Simulation summary

Crystal, Symmetry, Case, Method, Result, experimental value
CuIr, P4/mmm, 3 + 3 superlattice, DFT (PBE), calculated density 15.92 g cm⁻³; ⟨dNN⟩ 2.604 angstrom; a 2.732 angstrom; cell parameter along the c axis 10.72 angstrom; average distance between Ir and its 12 nearest neighbours 2.704 angstrom; average distance between Cu and its 12 nearest neighbours 2.628 angstrom, -
strontium titanate (SrTiO3), P4mm, -, DFT (PBE), calculated density 4.971 g cm⁻³; ⟨dNN⟩ 2.073 angstrom; a 3.926 angstrom; average distance between Sr and its 12 nearest neighbours 2.790 angstrom, "SrTiO3 (tausonite, cubic perovskite, Pm-3m): density = 5.12 g/cm³"
Ta2AgKO6, P4/mmm, "(2,2) superlattice", DFT (PBE), calculated density 7.798 g cm⁻³; ⟨dNN⟩ 2.167 angstrom; a 4.009 angstrom; cell parameter along the c axis 16.03 angstrom; average distance between K and its 12 nearest neighbours 2.838 angstrom; average distance between Ag and its 12 nearest neighbours 2.831 angstrom, -
ordered Sn0.5Ge0.5Te0.25S0.25Se0.5, Pm, "(2,2) superlattice", rev-vdW-DF2, calculated density 5.558 g cm⁻³; ⟨dNN⟩ 2.671 angstrom; a 4.560 angstrom; unit cell dimension b 4.051 angstrom; cell parameter along the c axis 22.65 angstrom; lattice parameter β (conventional cell) 90.27 degrees, -